DFT results

compound	case	functional	effective CN of In	mean bond length around In [Å]	effective CN of Hf	mean bond length around Hf [Å]	effective CN of O	mean bond length around O [Å]
In:HfO₂ in the non-polar Pbcn phase, with In on 6.25% of cation sites and compensating V_O on 1.56% of O sites	clamped to the polar phase's (001) plane at 0% biaxial strain, in its own lowest orientation, one quasi-random Hf30In2O63 cell	r²SCAN+rVV10	5.4	2.143	5.8	2.088	2.9	2.092